PBEsol run on AuK3CsCl3 (space group Pm-3m), +3% biaxial strain in the (111) plane (remark: without LO-TO splitting) finished: ω_max(Γ) = 148 cm-1